Computed values

We ran r²SCAN + SOC on electrons in BaCaZnSb2 in Cmc21 (remark: The undoped crystal's own electrons and holes change the coefficient by 10 μV/K or more up to 10¹⁸ per cm³ at 300 K, up to 10¹⁹ at 600 K and up to 10¹⁹ at 900 K, and the second set's often at heavier doping and lower temperature too. Those values hang on the gap, and on giving electrons and holes the same relaxation time. r2SCAN usually makes a gap too narrow. HSE06 gives these bands a gap of 0.36 eV) and found that its absolute Seebeck coefficient S(T = 600 K) at doping level N = 1e+18 cm⁻³ is -95 μV K⁻¹, its absolute Seebeck coefficient S(T = 600 K) at doping level N = 1e+19 cm⁻³ is -239 μV K⁻¹ and its absolute Seebeck coefficient S(T = 600 K) at doping level N = 1e+20 cm⁻³ is -110 μV K⁻¹.